Ba3HfSn2O9 (P-3m1) / SevenNet-l3i5 (machine-learned potential) / compression modulus 147 GPa
Li4Co3OF8 (Cm), +1% biaxial strain in the (100) plane / r²SCAN / maximum site-projected spin moment 2.624 Bohr magnetons / E(ε) − E(0) 1.075 meV/atom / mean in-plane stress σ_∥ (positive = tensile) 1.832 GPa
tungsten trisulphide (WS3) (Pm-3m), (111)-plane biaxial strain: +2.4%, cell clamped out of plane / optB88-vdW (remark: doubtful) / wavenumber of the lowest-lying optical phonon at the Brillouin zone centre (negative if imaginary) -93.36 cm⁻¹
stannite copper cadmium germanium selenide (I-42m), (110)-plane biaxial strain: +1.5%, cell clamped out of plane / PET-OMAD-S (machine-learned potential) / E(ε) − E(0) 4.398 meV/atom / mean in-plane stress σ_∥ (positive = tensile) 2.008 GPa